With DFT (r2SCAN), we obtain for Ir incorporated on the In sublattice in indium monophosphide (energetically preferred configuration in each charge state) a V_rel (q = +1, E_F = VBM) of -14.9 Å^3, a defect relaxation volume in charge state +1 at E_F = E_CBM of -1.2 Å^3, a minimum dE_f/dε over defect orientations for biaxial tensile strain in the (001) plane, q = +1, E_F at the VBM of 25 meV/%, a biaxial strain coefficient of the defect formation energy ((001) plane, tensile positive), highest value over all orientations, charge state +1, Fermi energy at the valence-band edge of 74 meV/%, a minimum ∂E_form/∂ε over orientations, uniaxial tension along [110] with lateral relaxation, charge state +1, Fermi level at E_v of -15 meV/% and a max. dE_f/dε over orientations (uniaxial stress ∥ [110], tensile ε > 0, q = +1, E_F = E_VBM) of 40 meV/%.